First-principles data

CaCdO₂ (R-3m, no. 166) was studied in r2SCAN+rVV10, where its density ρ equals 5.81 g/cm^3, its energy above the convex hull of competing phases equals 0 meV/atom and its crystal binding energy relative to isolated atoms equals 4.62 eV per atom.